CdZn3Se3Te (space group Cm), -3.6% uniaxial strain along [010]
functional: PBEsol
lattice constant a: 15.53 Å
lattice constant b: 3.969 Å
lattice constant c: 7.266 Å
density: 5.640 g/cm³
mean distance to the nearest neighbour: 2.488 Å
shortest distance from Se to its first shell of neighbours: 2.443 Å

RbLiMgF4 (space group P4/mmm, #123)
functional: PBEsol
lattice constant a: 3.897 Å
lattice constant c: 6.858 Å
density: 3.073 g/cm³
mean distance to the nearest neighbour: 2.114 Å

NiCoSi4 (space group R-3m), at 16 GPa
functional: PBEsol
lattice constant a: 3.679 Å
lattice constant c: 36.14 Å
density: 5.410 g/cm³
mean distance to the nearest neighbour: 2.227 Å
mean distance from the Ni site to its 8 nearest neighbours: 2.268 Å

Ge2SbGaTe5 (space group P3m1, #156)
functional: rev-vdW-DF2
lattice constant a: 4.195 Å
lattice constant c: 16.77 Å
density: 6.335 g/cm³
mean distance to the nearest neighbour: 2.928 Å

Mn3GeC2 (space group P63/mmc)
functional: PBE
lattice constant a: 2.928 Å
lattice constant c: 16.57 Å

Mo3SnS5Se3 (space group P3m1, #156), -2% uniaxial strain along [11-20]
functional: PBE+D3(BJ)
lattice constant a: 3.305 Å
lattice constant c: 24.45 Å
density: 5.848 g/cm³
mean distance to the nearest neighbour: 2.480 Å
shortest distance from Se to its first shell of neighbours: 2.523 Å
longest distance from Se to its first shell of neighbours: 2.549 Å

Cd2Zn3S3Se2 (space group R3m), -1.6% biaxial strain in the (0001) plane
functional: LDA
lattice constant a: 3.887 Å
lattice constant c: 49.42 Å
density: 5.202 g/cm³
mean distance to the nearest neighbour: 2.383 Å
shortest distance from Zn to its first shell of neighbours: 2.277 Å
longest distance from Zn to its first shell of neighbours: 2.412 Å

Sc7AlN8 (space group C2/m, #12)
functional: PBEsol
lattice constant a: 13.68 Å
lattice constant b: 3.131 Å
lattice constant c: 10.38 Å
density: 4.335 g/cm³
mean distance to the nearest neighbour: 2.191 Å
β of the conventional cell: 128.5 °